First-principles data

Within rev-vdW-DF2, filled skutterudite Os$_4$LaAs$_{12}$ (remark: doubtful) is found to have a density of states within about 0.4 eV of the Fermi level of 0.294 states/eV per atom.